Formula & Symmetry & Case & Method & Remark & Result \\
\hline
NaIn$_{4}$I$_{5}$ & R$\bar{3}$m & under biaxial strain of +3.6% in the (0001) plane, other dimensions fixed & r2SCAN+rVV10 & - & energy relative to the unstrained structure 10.45 meV atom⁻¹; ⟨σ$_{∥}$⟩ (tension positive) 1.097 GPa \\
BaHfAsPO$_{8}$ & Cm & +2.4% isotropic strain within the (100) plane & DFT-r2SCAN & doubtful: two programs disagree under PBEsol & energy relative to the unstrained structure 7.907 meV atom⁻¹ \\